Computed values

Task: estimate the PET-OMAD-S (machine-learned potential) result for monoclinic SnBa₃Te₃S (Cm, no. 8).
Answer: formation energy from the elements -1.4 eV/atom

Q: What does HSE06 give for Cs2YScSe4 (P-3m1) (+2.4% biaxial strain in the (11-20) plane)?
A: The theoretical Eg^dir is 2.979 eV, the E(ε) − E(0) is 8.406 meV atom⁻¹ and the average in-plane stress (tensile positive) is 1.810 GPa.

Q: What does MS-B86bl give for trigonal Zn₂TlCsP₂ (P-3m1, no. 164)?
A: The electron effective mass m* is 0.31 m0.

Q: What does MACE-MPA-0 (machine-learned potential) give for VPdSi (Pnma)?
A: The B0 is 186 GPa.

Task: estimate the rev-vdW-DF2 result for triclinic PtPdSe₂O₆ (P-1, no. 2) (uniaxial strain ε = -3% along [001]) (remark: doubtful: the k-points may have missed a band edge, or a crossing of bands).
Answer: electron effective mass m* 1.63 m0

Q: What does PBEsol give for cubic GaIrNbLi (F-43m, no. 216)?
A: The lowest zone-center optical phonon frequency (negative if imaginary) is 186.3 cm-1.

Task: estimate the HSE06+BSE result for tetragonal CSe₂ (P4₂/mnm, no. 136).
Answer: binding energy of the lowest Q = 0 exciton 2.228 eV

Task: estimate the PBEsol result for orthorhombic SnHg₃Se₃Te (Amm2, no. 38).
Answer: formation energy from the elements -0.2 eV/atom

Task: estimate the MN12-SX result for trigonal Bi₂S₃ (P31c, no. 159) (biaxial ε∥ = -1.6%, (0001) plane).
Answer: theoretical Eg^dir 1.694 eV
Experiment gives Bi2S3 (Pnma) a smallest direct gap of 1.7 eV (electrodeposited film).

Q: What does PET-OMat-S (machine-learned potential) give for tetragonal SnGa₇Ba₂ (P-4m2, no. 115)?
A: The G_VRH is 20.26 GPa, the VRH Young's modulus is 52.37 GPa, the C11 is 57.55 GPa, the C12 is 37.64 GPa, the C13 is 31.50 GPa and the C33 is 62.43 GPa.

Task: estimate the HSE06 result for tetragonal CoMoTa (I4mm, no. 107).
Answer: theoretical E_gap 0.0 eV

Task: estimate the r2SCAN result for orthorhombic In₂Ce₂La (Imm2, no. 44) (uniaxial strain ε = -0.8% along [100]).
Answer: magnetic moment 0.4 μ_B/atom